First-principles data

* a Zn vacancy with added 2 H near the interface of amorphous HfO2 on amorphous InGaZn4O7, 2.2 Å into the amorphous InGaZn4O7 from interface 1: TASK (remark: one site in one model; one charge is only metastable; the glass itself may hold the carrier; the passivant doesn't stay bonded at the defect; the defect moves or rebonds away from this site; includes a wider rearrangement of the stack; the same calculation in HSE06 missed its lab check) transition level above valence band of amorphous InGaZn4O7 (+4/+3) -0.80 eV
* oxygen-vacancy–nitrogen complex near the interface of an amorphous Al2O3 film on amorphous InGaZn4O7, 1.0 Å into the amorphous InGaZn4O7 from interface 1: hybrid DFT (HSE06) (remark: one site in one model; a metastable level; the glass itself may hold the carrier; includes a wider rearrangement of the stack; this method missed its lab check) transition level above valence band of amorphous InGaZn4O7 (+2/+1) 1.54 eV